DFT results

r2SCAN run on Ba2BN2Br (space group R-3m) finished: bulk modulus = 42 GPa
PBEsol run on TaFeGe (space group Pnma) finished: bulk modulus = 227 GPa
r2SCAN+rVV10 run on SrAu2SnS4 (space group I222) finished: bulk modulus = 33 GPa
HSE06 run on PbSnS2 (space group Pmc2_1) finished: calculated band gap = 1.2 eV [measured: PbSnS2 (Pnma): optical gap = 1.05 eV]
r2SCAN+rVV10 run on ZnSnSbP (space group I2_12_12_1) finished: density = 5.28 g/cm³, energy above competing phases = 56 meV/atom, cohesive energy = 2.99 eV/atom
r2SCAN run on Ta5Sn (space group Cmmm) finished: formation energy = 0.0 eV per atom
r2SCAN run on Lu6Ge4O17 (space group P2/c) finished: net magnetic moment = 0.0 μB per atom
HSE06 run on Ga2SnTe (space group I-42d) finished: calculated least direct gap = 0.57 eV, calculated band gap with spin-orbit coupling = 0.37 eV, density = 5.327 g/cm³, energy above competing phases = 33 meV/atom
r2SCAN run on Cr4Al (space group I4/m), without spin polarization finished: density = 6.60 g/cm³, cohesive energy = 3.38 eV/atom, states at Fermi level = 0.61 per eV per atom
r2SCAN run on W2CoB2 (space group Immm), (121) facet, without spin polarization finished: work function = 4.7 eV
r2SCAN run on Ti3Se4 (space group P63/m) finished: formation energy = -1.4 eV per atom
r2SCAN+rVV10 run on Sc2SnN (space group P6_3/mmc), (10-12) facet finished: surface energy = 1.6 J/m²